Compound; Space group; Case; Theory; Remark; Result; measured
Cd4Se3S; P-43m; +0.5% biaxial strain in the (001) plane; Stillinger-Weber (force field); -; volume 27.1 Å³/atom; -
AlP; P-6m2; -; PBE; -; volume 16.8 Å³/atom; -
rhombohedral HfTi4N5; R-3m, no. 166; -2% (0001) biaxial strain; PBEsol; -; "lattice constant a 2.965 Å; lattice constant c 37.43 Å; density 7.692 g/cm³; mean distance to the nearest neighbour 2.109 Å; shortest distance from Ti to its first shell of neighbours 2.097 Å; longest distance from Ti to its first shell of neighbours 2.105 Å"; -
LaLuAl2O6; I-42m; at 12 GPa; PBE; -; change in volume -5.419 %; -
tetragonal Zr4CBi4; I4/mmm, no. 139; -; HSE06+D3(BJ); -; calculated band gap 0.00 eV; -
Y3Ni3Sb4; I-43d; -; PBE; -; net moment 0.00 μB/atom; -
trigonal Al4TaC4; P-3m1, no. 164; -; SevenNet-0 (machine-learned potential); without LO-TO splitting; top optical phonon 819 cm-1; -
trigonal Sn2GeSi; P3m1, no. 156; +1.5% (0001) biaxial strain; PBE; -; lowest optical phonon at the zone centre (negative if imaginary) 39.58 cm⁻¹; -
wurtzite aluminum antimonide; P63mc, no. 186; -; PBEsol+SOC; -; calculated band gap 0.76 eV; AlSb (cubic, F-43m): band gap = 1.62 eV (298 K)
cubic Ga4PN3; P-43m, no. 215; at 5 gigapascals; GFN1-xTB (tight binding); without LO-TO splitting; top optical phonon 439 cm-1; -
NaLaSn2O6; P4/mmm; -; r2SCAN; doubtful; hole mass (harmonic mean over directions) 1.947 m_e; -
orthorhombic AuGa3; Amm2, no. 38; -; MACE-MPA-0 (machine-learned potential); -; bulk modulus 49 GPa; -
orthorhombic Ba2SbVO6; Amm2, no. 38; -; PBE; -; lowest optical phonon at the zone centre (negative if imaginary) -125.3 cm⁻¹; -
tetragonal Pb2ZnS2Te; I4mm, no. 107; -; PBE; -; volume 29.1 Å³/atom; -
InGa2AlO6; R3; +1% uniaxial strain along [0001]; PBEsol; -; calculated band gap 2.61 eV; -
orthorhombic Sc2InN3; Immm, no. 71; -; GLLB-SC; -; mean electron mass 0.51 m_e; -